DFT results

* alpha-silicon nitride (P31c), point defect $\mathrm{Ce_{Si}}$, Wyckoff position 6c, coordinated by 4 N at an average distance of 1.74 Å: DFT (r2SCAN) displacement of the Ce atom from the lattice site (charge +2) 2.05 Å, displacement of the Ce atom from the lattice site (charge +1) 2.05 Å